DFT-HSE06 predicts that Li4Sr4As3P [Pm] (remark: doubtful: it includes the strain energy of another functional's geometry) has an energy of mixing from LiSrAs and LiSrP in the Pnma structure of 2.076 meV/atom.